* ordered W0.5Mo0.5SSe in No. 6: MACE-MPA-0+D3(BJ) (machine-learned potential) frequency of the lowest Γ-point optical mode (negative values denote imaginary frequencies) 24.15 cm-1
* ordered Hg0.5Zn0.5S0.5Se0.5 in No. 160, at 1 GPa: SevenNet-l3i5+D3(BJ) (machine-learned potential) (remark: without LO-TO splitting) highest phonon wavenumber at q = 0 (without LO–TO splitting) 281 cm-1
* TaAlCa2O6 in No. 123: GW (G0W0@PBE) calculated minimum direct band gap 4.034 eV
* Mn3VAg4O8 in No. 10: DFT (r2SCAN) magnetic moment per atom 0.88 μB/atom
* CuCo3 in No. 139: DFT (PBEsol) calculated energy band gap 0.00 eV
* ordered SrHf0.5Ti0.5O3 in No. 123, +1.5% uniaxial strain along [100]: CHGNet 0.3.0+D3(BJ) (machine-learned potential) average volume per atom 13.1 Å³ per atom
* AlGa2N3 in Imm2, +1.5% biaxial strain in the (001) plane: PET-OMat-S (machine-learned potential) frequency of the lowest Γ-point optical mode (negative values denote imaginary frequencies) 176.1 cm-1
* CsMnCoF5 in Imma: PBE+U formation energy -2.72 eV/atom